formula, symmetry, system, method, remark, result
AuInO2, R-3m, lattice parameters set to AgInO2 values, MACE-MPA-0 (machine-learned potential), without LO-TO splitting, highest-frequency Γ mode without LO–TO splitting 505 1/cm
Ta5Mn4Ni, P4/mmm, at 16 GPa, mBEEF, -, computed bandgap energy 0.0 eV
Hf2Mn4Al3, P-3m1, non-spin-polarized, GGA-PBEsol, -, electronic DOS in a window of about ±0.4 eV centered on the Fermi energy 1.264 states/eV per atom; E − EFM (FM-initialized reference) 88.40 meV per Mn atom
Tl2NiCl5, I4mm, -, r2SCAN meta-GGA, -, mass per unit volume 4.751 g cm⁻³; mean distance to the closest neighbouring atom 2.496 angstrom; cell length a 6.993 angstrom; lattice constant c 9.216 angstrom; average distance from the Tl site to its 10 nearest neighbors 3.414 angstrom
Ge3Si6C5, R3m, at a pressure of 1 GPa, rev-vdW-DF2, -, computed bandgap energy 0.0 eV
C8H26Al2N4, P-1, at a pressure of 3 GPa, evGW0@r²SCAN, -, computed bandgap energy 6.4 eV
Zn2Ge2PAs3, Fmm2, -, r2SCAN meta-GGA, -, mass per unit volume 5.057 g cm⁻³; mean distance to the closest neighbouring atom 2.378 angstrom
zinc silicate, I4/mmm, -, MACE-MPA-0 (machine-learned potential), without LO-TO splitting, highest-frequency Γ mode without LO–TO splitting 819 1/cm
Al4B2N4AsP, Cm, -, GGA-PBEsol, -, aggregate compressional wave velocity VP 9.293 km s⁻¹; transverse acoustic velocity vT in polycrystalline form 5.273 km s⁻¹; ΘD (elastic) 776.4 K
Ba2FePbO6, Fm-3m, at a pressure of 6 GPa, HSE12s, not the ground state, net magnetic moment μ 0.4 μ_B/atom
Ba2PtHgN, P4/mmm, -, MACE-MPA-0 (machine-learned potential), -, polycrystalline shear modulus in the Voigt-Reuss-Hill approximation 19.79 GPa; aggregate Young's modulus Y (VRH) 51.77 GPa; second-order elastic constant C11 70.33 GPa; second-order elastic constant C12 18.17 GPa; second-order elastic constant C13 27.97 GPa; second-order elastic constant C33 140.1 GPa
TaNi7, Fm-3m, -, r²SCAN-L, -, electronic DOS in a window of about ±0.2 eV centered on the Fermi energy 1.062 states/eV per atom
Ni2Cu2Al3, I4mm, -, GGA-PBEsol, -, E_form -0.4 eV per atom
MgGaB4, Immm, -, MACE-MPA-0 (machine-learned potential), -, E_form 0.1 eV per atom
carbon diselenide, P4_2/mnm, at a pressure of 1 GPa, HLE17, doubtful, electron band mass 1.49 mₑ
Pb6CdSTe6, R3m, -1% biaxial strain in the (0001) plane, PET-MAD-S 1.6 (machine-learned potential), -, V/N 32 A^3/atom